Calculated properties

## LuCuO$_{2}$(11-20) slab [#166], 5.1 Å thin film
HSE06 hybrid DFT results
ionization energy: 4.61 eV

## AgHg2AlSe4 [I-42m], (100) surface, 12.0 Å film
r2SCAN meta-GGA results
surface energy: 0.31 J/m2

## Tl$_{2}$S$_{2}$Te(110) slab [#36], 11.9 Å thin film
DFT (PBEsol) results
ionization energy: 4.58 eV

## K$_{4}$AgCl$_{5}$(100) slab [#79], 14.3 Å thin film
HSE06 hybrid DFT results
mean distance to the nearest neighbour: 2.874 Å
distance between the film's outermost nuclei: 13.95 Å
shortest distance between two atoms: 2.600 Å